Simulation summary

BaCoZnAl in R3m, +4.5% biaxial strain in the (11-20) plane
functional: CHGNet 0.3.0 (machine-learned potential)
energy difference ΔE with respect to the unstrained lattice: 18.42 meV per atom
mean in-plane stress (negative in compression): 2.786 GPa